crystal & space group & system & theory & remark & result \\
\hline
α-Al2O3 & R-3c & F on O's site next to a vacancy of O, net spin 0 μB at charge +3 and 1 μB at charge +2, in a metastable form at charge +2 & DD-r²SCAN & the pair isn't bound at some charges; such values missed their lab check & ΔE$_{rel}$ at q = +3, initial geometry q = +2 1.82 eV; Huang–Rhys factor in charge state +3, starting from the geometry of charge state +2 31; energy of the effective phonon mode at charge +3, 1D configuration coordinate for the +3/+2 transition 53 meV; ΔE$_{rel}$ at q = +2, initial geometry q = +3 1.75 eV; Huang–Rhys factor in charge state +2, starting from the geometry of charge state +3 30; energy of the effective phonon mode at charge +2, 1D configuration coordinate for the +3/+2 transition 52 meV \\
amorphous InGaZnO$_4$ surface with 6.9 OH groups per nm² & - & band of the bend of OH bonded to Ga and In (mixed with the C-C stretch of CH3 bonded to C; the higher in wavenumber of 2 such; 2 modes per cell) at the reacting site after the step O-H* + Si(OEt)4 → O-Si(OEt)3* + EtOH, simulation cell of 1.2 nm² & rev-vdW-DF2 & such values missed their lab check in r2SCAN+rVV10; one small patch, and a learned potential made the glass; the product may have lower forms & intensity-weighted mean harmonic frequency 927 1/cm \\
RuAl & Pm-3m & adsorbed atomic Cl on the (110) surface, unreconstructed, with the step along [1-11], on the vicinal (5 4 -1) surface with terraces 10.9 Å wide, one Cl per 10.3 Å of step, with Cl in the terrace's middle, bonded to 2 Ru of the terrace and 1 Al of the terrace & DFT (PBEsol) & - & height above the unrelaxed terrace, the lower of its 2 distinct values 1.85 Å; height over the unrelaxed terrace surface, the greater of the 2 distinct values 1.88 Å; distance from chlorine to the closest ruthenium atom (lesser of 2 distinct values) 2.41 Å; d$_{min}$(Cl–Ru), higher of 2 distinct values 2.42 Å \\
gas-phase ion-pair formation e⁻ + S(OEt)2 → S(OEt)⁻ + OEt⁺ (rearranged) + e⁻ & - & - & ωB97M-V//ωB97X-D3(BJ) & not checked against measurements & reaction threshold energy from thermochemistry at 0 K 7.30 eV \\